Q: What does r2SCAN+rVV10 give for the point defect P_Al in 2H delafossite copper aluminum oxide (on 1 of 8 sublattice sites)?
A: The substitution energy is 7.66 eV.

Q: What does PBEsol give for the tetragonal ZrW4Mo5(110) surface (P4/mmm) (8.9 Å thick film)?
A: The work function is 4.66 eV.

Q: What does PBEsol+DMFT give for SrMnSb2 (P4/nmm) (remark: not the ground state)?
A: The largest lasting moment of a d shell in the paramagnet is 3.478 μB and the largest instantaneous moment of a d shell is 3.620 μB.

Task: estimate the HSE06 result for ZrNi5Al4 (P4/mmm).
Answer: theoretical band gap 0.00 eV